- RbFe₂Te₃ in #20, Rh_Fe, 1-in-8 replacement: r2SCAN (remark: doubtful: the cells may differ in a second way, such as a distortion that only some of them made, so their differences needn't come from the stated change) DOS within ~0.4 eV of E_F 0.403 states/eV per atom